Simulation summary

Crystal; Space group; Case; Method; Result
CsZnAs; P-6m2; -; DFT (r2SCAN); "cell parameter a 4.245 angstrom; cell parameter along the c axis 5.896 angstrom"
Ti2Pt2NiCuAl2; P-4m2; gallium dopant on a copper site, substitution level 1/4; DFT (r2SCAN); "cell parameter a 4.324 angstrom; cell parameter along the c axis 6.084 angstrom; mean dopant-site bond length (CN = 8) 2.698 angstrom; lattice volume change on a per-atom basis 0.855 %"